r2SCAN+rVV10 predicts that Rb3TlSb2 (space group Ibam) has an average volume of rubidium atoms by Bader partitioning of 33.9 Å^3, an average volume of thallium atoms by Bader partitioning of 29.8 Å^3 and an average volume of antimony atoms by Bader partitioning of 60.7 Å^3.